DFT results

Sn at the Se position (Sn(Se)) in rock salt magnesium selenide (Fm-3m) (substituted fraction x = 1/27) was studied in HLE17, where its net spin moment of the cell equals 1.988 μB and its largest spin moment on one atom equals 0.666 μB.

A substitutional Re impurity at the Sn site in Sr₂SnO₄ (distrontium stannate) (Cmce, #64) (1 out of 4) was studied in DFT (LDA), where its net spin moment of the cell equals 3.003 μB and its largest spin moment on one atom equals 2.160 μB.

P at the O position (P(O)) in tetragonal Fr4OCl2 (I4/mmm) (substituted fraction x = 1/5) was studied in BEEF-vdW (remark: doubtful: the moment doesn't fit the electron count, so bands are partly filled on this k-mesh), where its net spin moment of the cell equals 1.247 μB and its largest spin moment on one atom equals 0.358 μB.

Zn at the Ga position (Zn(Ga)) in orthorhombic InGaAl2P4 (P2221) (substituted fraction x = 1/4) was studied in GAM (remark: doubtful), where its net spin moment of the cell equals 0.263 μB and its largest spin moment on one atom equals 0.031 μB.

Within MVS, Gd at the Cd position (Gd(Cd)) in chalcopyrite cadmium tin arsenide (substituted fraction x = 1/8) (remark: doubtful) is found to have a net spin moment of the cell of 7.655 μB and a largest spin moment on one atom of 6.903 μB.

Within DFT (PBEsol), Sn at the Mo position (Sn(Mo)) in tetragonal barium molybdate (substituted fraction x = 1/8) is found to have a net spin moment of the cell of 2 μB and a largest spin moment on one atom of 0.362 μB.

Within r2SCAN+D3(BJ), S at the Br position (S(Br)) in triclinic PtCl2Br2 (P-1) (substituted fraction x = 1/14) is found to have a net spin moment of the cell of 1 μB and a largest spin moment on one atom of 0.505 μB.

Within r2SCAN+D3(BJ)-ATM, a neutral missing Ga atom (v(Ga)) in monoclinic In2GaSe3 (C2/m) (36-site supercell) is found to have a net spin moment of the cell of 1 μB and a largest spin moment on one atom of 0.460 μB.

Within r2SCAN+rVV10, In at the Mn position (In(Mn)) in a sheet of HMnCl3 (substituted fraction x = 1/6) (remark: not the ground state) is found to have a net spin moment of the cell of 26 μB and a largest spin moment on one atom of 4.550 μB.

Ta substituting for Cd in zinc-blende CdTe (F-43m) (1 in 16) was studied in DD-RSH-CAM, where its net spin moment of the cell equals 3 μB and its largest spin moment on one atom equals 1.364 μB.

As at the C position (As(C)) in cubic Sc4C3 (I-43d) (substituted fraction x = 1/12) was studied in MN12-SX (remark: doubtful), where its net spin moment of the cell equals 0.004 μB and its largest spin moment on one atom equals 0.004 μB.

Within DD-RSH-CAM, Se at the I position (Se(I)) in triclinic Cu2HgBr3I (P1) (substituted fraction x = 1/5) is found to have a net spin moment of the cell of 1 μB and a largest spin moment on one atom of 0.832 μB.

A neutral missing As atom (v(As)) (site 2 of 2) in orthorhombic Ga2Al2PAs3 (Pmm2) (32-site supercell) was studied in DFT (PBEsol) (remark: doubtful), where its net spin moment of the cell equals 0.314 μB and its largest spin moment on one atom equals 0.034 μB.

Within r2SCAN+D3(BJ), As substituting for Se (next to 3 Sn) in HfSnSe4 (P-3m1) (1 in 16) (remark: doubtful: the moment doesn't fit the electron count, so bands are partly filled on this k-mesh) is found to have a net spin moment of the cell of 0.778 μB and a largest spin moment on one atom of 0.187 μB.

Within HISS, a neutral missing S atom (v(S)) (next to 1 Cr, 1 Mg and 2 Mn) in rhombohedral Mg2CrMn3S8 (R-3m) (28-site supercell) is found to have a net spin moment of the cell of 24 μB and a largest spin moment on one atom of 4.165 μB.

A neutral missing O atom (v(O)) (next to 2 Hf and 1 Nb) in orthorhombic TiHf2NbO8 (Cmmm) (24-site supercell) was studied in r2SCANh, where its net spin moment of the cell equals 2 μB.